Calculated properties

aluminum nitride (AlN), Mo-for-Al substitution, charge +1, spin 1, about C3v symmetry, nucleus: Mo with 4 N at 1.96 to 2.06 Å, part of the defect and with the most spin by DD-PBE0 on HSE06 geometries (remark: transition-metal guests' couplings missed their lab check; the orbital term is left out, and may be large) -> ⁹⁵Mo Fermi contact coupling 76.1 MHz, anisotropic ⁹⁵Mo hyperfine constant b (A∥ = a + 2b) -8.93 MHz
monoclinic ZrO2 (space group P21/c), Mo on Zr's site, charge +1, spin 1/2, about C1 symmetry, nucleus: Mo with 7 O at 1.88 to 2.31 Å, part of the defect and with the most spin by PBEsol on HSE06 geometries (remark: transition-metal guests' couplings missed their lab check; the orbital term is left out, and may be large) -> ⁹⁵Mo Fermi contact coupling 57.1 MHz, anisotropic ⁹⁵Mo hyperfine constant b (A∥ = a + 2b) -32.4 MHz